Computed values

Hg2TeSe (R3m) by r²SCAN+rVV10 → formation energy -0.18 eV per atom
Sc₁₁ThN₁₂ (No. 123) by r2SCAN → formation energy -2.07 eV per atom
ordered Cu₂Se₀.₃₇₅S₀.₆₂₅ (No. 1) by HSE06 → calculated least direct gap 1.05 eV
Sb₂F₃ (No. 146) by r²SCAN+rVV10 → density 4.35 g/cm³, energy above competing phases 255 meV/atom, cohesive energy 3.37 eV/atom
ThCu₄Au (No. 216) by r2SCAN → shear modulus 44 GPa, Young's modulus 119 GPa
Fe₇Pd₃ (No. 129) by r2SCAN (remark: the magnetic order is undecided) → net magnetic moment 0.00 μB per atom
NiPd4Pt2 (I4/mmm) by r2SCAN → bulk modulus 208 GPa
Zr₇Se₈S₆ (No. 147) by r²SCAN+rVV10 → net magnetic moment 0.00 μB per atom
BiScSnO6 (P321) by r²SCAN+rVV10 → bulk modulus 175 GPa
Mo7N13 (R3m) by r²SCAN+rVV10 → calculated band gap 0.00 eV
CoVO₄ (No. 63) by r2SCAN → density 4.55 g/cm³, energy above competing phases 23 meV/atom, cohesive energy 5.44 eV/atom
Hf₂N₂Po (No. 15), start: r²SCAN by GW (G0W0@r²SCAN) → calculated band gap 1.74 eV
PbCu₁₆Be₇Ge₇SiSe₃₂ (No. 111) by HSE06 → calculated band gap 0.96 eV
Zr3Ni2Si3 (P-62m), (11-20) surface, no spin by r2SCAN → surface energy 1.83 J/m²
Pd₂CuHg₂(001) (No. 139) by RPBE (remark: relaxed again to a volume 9% larger than its try's) → adsorption energy of O by RPBE 2.46 eV, adsorption energy of OOH by RPBE 4.08 eV, adsorption energy of O less that of OOH by RPBE -1.62 eV
Cs₃CaSn₂Br₉ (No. 46) by r²SCAN+rVV10 → calculated least direct gap 1.42 eV